Calculated properties

- wurtzite AlN (space group No. 186), Al-site Be neighboring Al-site Mg, charge 0, spin 1, about C1 symmetry, nucleus: Al with 4 N at 1.83 to 1.89 Å, 1.89 Å from the atom with the most spin: DFT-HSE06 (remark: the isotropic part lacks core polarization) ²⁷Al principal hyperfine constant A<sub>ii</sub> (smallest in magnitude) -12.6 MHz, aluminum-27 A-tensor principal value ranked second by magnitude -13.6 MHz, principal ²⁷Al hyperfine coupling of largest magnitude -13.8 MHz